{"compound": "perovskite SrTiO3 with 4 Na for Sr and 4 Nb for Ti in 8 formula units", "system": "one quasi-random cell, stress-free, space group P1", "method": "r2SCAN+rVV10", "remark": "not checked against measurements", "average Sr bond length [Å]": 2.675, "minimum first-shell bond length R_min of Sr [Å]": 2.487, "CN_eff(Sr)": 10.3, "Δr_max(Sr) from the ideal site [Å]": 0.24, "average Na bond length [Å]": 2.601, "minimum first-shell bond length R_min of Na [Å]": 2.392}